Computed values

GeY (P6_3/mmc), started as NiAs type by LDA → enthalpy of formation -0.6 eV per atom
Mg2O6TaY (R3) by PBEsol → enthalpy of formation -3.1 eV per atom
Ge5In2 (R-3m) by MS-PBEl (remark: doubtful: it includes the strain energy of another functional's geometry) → enthalpy of formation 0.2 eV per atom
CMn2Sc2Si2 (C2/m), spins ferromagnetic by rMS-RPBEl (remark: doubtful: it includes the strain energy of another functional's geometry) → enthalpy of formation -0.6 eV per atom
Ag4Co3Cu (P4/mmm) by SevenNet-0 (machine-learned potential) → enthalpy of formation 0.4 eV per atom
Si2S3Se (P-1), P-1 order with 0% unlike pairs by r2SCAN+D4 (remark: doubtful: it includes the strain energy of another functional's geometry) → enthalpy of formation -0.7 eV per atom
CsRb3P2Br10 (Pmm2) by PBEsol → enthalpy of formation -1.2 eV per atom
CoMnSi (I4mm) by AM05 (remark: doubtful: it includes the strain energy of another functional's geometry) → enthalpy of formation -0.4 eV per atom